Calculations on a Ga substitutional on Zn in chalcopyrite zinc silicon arsenide (I-42d) (1/8 substitution) with HSE06 (remark: doubtful: it includes the strain energy of another functional's geometry) yield a substitution energy E_sub of 1.18 eV. Calculations on F substituting for O (site 1 of 3) in GeGa2O4 (Ama2) (1 in 24) with SevenNet-0 (machine-learned potential) yield a substitution energy E_sub of -0.39 eV. With r2SCAN+rVV10, we obtain for an O substitutional on N (next to 4 Ga) in Ga2In3N5 (I-4m2) (1/25 substitution) a substitution energy E_sub of -2.01 eV. Calculations on an Ag substitutional on Cu (next to 10 Cu and 2 Rh) in Cu8Rh (I4/mmm) (1/24 substitution) with PET-OMAD-S (machine-learned potential) yield a substitution energy E_sub of 0.49 eV. With PET-OMat-S (machine-learned potential), we obtain for Ag substituting for Si in SiN2 (Pa-3) (1 in 16) a substitution energy E_sub of 7.18 eV. With MS0, we obtain for Bi substituting for Sn in In2SnTeO8 (Cmmm) (1 in 4) (remark: doubtful: it includes the strain energy of another functional's geometry) a substitution energy E_sub of 2.81 eV. With PBEsol, we obtain for Ge substituting for Si in YRe4Si2 (P42/mnm) (1 in 8) a substitution energy E_sub of 0.81 eV. Calculations on an O substitutional on Cl (site 1 of 2) in Bi2STeCl2 (P3m1) (1/8 substitution) with mBEEF (remark: doubtful: it includes the strain energy of another functional's geometry) yield a substitution energy E_sub of 0.96 eV. Calculations on a substitutional Ti atom in hcp iron (P63/mmc) (1/36 substitution) with r²SCAN (remark: doubtful: it includes the strain energy of another functional's geometry) yield a substitution energy E_sub of -5.00 eV. Calculations on a Hf substitutional on Nb in MoW6Nb (Cmmm) (1/4 substitution) with PET-MAD-S 1.6 (machine-learned potential) yield a substitution energy E_sub of 0.01 eV. With LDA, we obtain for a Cl substitutional on O (site 2 of 4) in Bi3IrO7 (Cmcm) (1/28 substitution) (remark: doubtful: it includes the strain energy of another functional's geometry) a substitution energy E_sub of 2.81 eV. With HSE06, we obtain for a Nb substitutional on W in Mo3WZr2 (R-3m) (1/4 substitution) a substitution energy E_sub of 0.06 eV. With PBEsol, we obtain for a Ni substitutional on Al in B8 aluminum phosphide (1/18 substitution) a substitution energy E_sub of 0.79 eV. With PBEsol, we obtain for Ti substituting for In (site 3 of 3) in In5Al2As7 (I-4m2) (1 in 10) a substitution energy E_sub of 0.39 eV. With r²SCAN, we obtain for a Fe substitutional on Co (site 2 of 3) in Co7V (P-6m2) (1/21 substitution) (remark: doubtful) a substitution energy E_sub of 0.10 eV. Calculations on V substituting for Mo (site 2 of 2) in TiMo2S6 (Cm) (1 in 6) with r²SCAN (remark: doubtful: it includes the strain energy of another functional's geometry) yield a substitution energy E_sub of -0.16 eV.